Computed values

[DFT-PBEsol] Ba2 O6 Sn1 Ta1 (P4/mmm): elastic stiffness coefficient c33 = 200.8 GPa, elastic stiffness coefficient c44 = 66.12 GPa, Voigt-Reuss-Hill Poisson ratio ν_VRH = 0.247, polycrystalline P-wave velocity = 5.527 km s⁻¹, polycrystalline shear wave velocity = 3.204 km s⁻¹, θD^el = 435.5 K